{"formula": "Hf2CoGe2", "sg": "P4/mbm", "case": "(100) surface, 9.3 Å film", "xc": "r2SCAN", "density of states within about 0.2 eV of the Fermi level [states/eV per atom]": 0.377}
{"formula": "Ba2 Mg6 Sn3", "sg": "P6̄2m", "case": "(101̄0) surface, 22.7 Å film", "xc": "MVS", "density of states within about 0.2 eV of the Fermi level [states/eV per atom]": 0.275}
{"formula": "Hf4 Rh5 Sc1", "sg": "P4/mmm", "case": "(110) surface, 4.6 Å film", "xc": "LDA", "density of states within about 0.2 eV of the Fermi level [states/eV per atom]": 0.657}
{"formula": "Ga2 La1 Pd1 Si1", "sg": "Imm2", "case": "(010) surface, 12.6 Å film", "xc": "HSE06", "density of states within about 0.2 eV of the Fermi level [states/eV per atom]": 0.320}